First-principles data

Sc3IrZn2 [Cmmm]
functional: DFT-r2SCAN
theoretical density: 7.14 g/cm3
energy above the lowest-energy combination of other phases: 4 meV/atom
cohesive energy: 4.36 eV atom⁻¹
Fermi-level density of states: 0.59 per eV per atom

tetragonal RuNaO4 [I4_1/a, #88], double counting: following, bands: r2scan, kelvin: 600, wavelength: 633
functional: r2SCAN+DMFT at 600 K with no U on the anions
PM-phase bandgap Eg in the DMFT calculation of optical spectra: 0.0 eV
reflectivity at 633 nm (DMFT): 18 %
DMFT-calculated linear absorption coefficient for 633 nm light: 2.2 per μm
DMFT optical conductivity integrated up to 0.5 eV, normalized to the band-structure value: 96 %
DMFT solar absorptance of a flat metal surface: 79 %
visible light transmittance of a 10 nm film (DMFT): 79.5 %

cubic PtSrSi [P2_13, #198]
functional: DFT-r2SCAN
root-mean-square band velocity at EF: 6.25 10⁵ m/s
unscreened plasma frequency along a: 2.78 eV
Drude plasma frequency for E ∥ b: 2.78 eV
c-axis plasma frequency: 2.78 eV

elpasolite-type GaNaK2F6
functional: DFT-HSE06
calculated VBM–CBM gap: 8.7 eV